First-principles data

Compound	Space group	System	Theory	Interatomic distance d_Mg–C from the defect Mg, averaged over 4 adjacent C atoms [Å]	net spin magnetic moment [Bohr magnetons]
4H-SiC	P6$_3$mc, #186	pair made of Ga replacing Si and Mg replacing Si, 4H structure, net charge 0, Cs-symmetric geometry	r2SCAN meta-GGA	2.111	3